First-principles data

crystal & space group & functional & result \\
\hline
Ta$_6$NbCo$_6$ & R$\bar{3}$m & r2SCAN & volume per atom 14.2 Å^3/atom \\
ScCoPdIn & F$\bar{4}$3m & r2SCAN & average QTAIM atomic volume of Sc 10.5 Å^3; average QTAIM atomic volume of Co 16.3 Å^3; average QTAIM atomic volume of Pd 21.1 Å^3; average QTAIM atomic volume of In 18.4 Å^3 \\
Co$_3$Pt$_{12}$Zn & P4/mmm & r2SCAN & N(E$_F$) 0.81 per eV per atom \\
CsTlRhCl6 & P312 & HSE06 & theoretical lowest direct bandgap 0.92 eV \\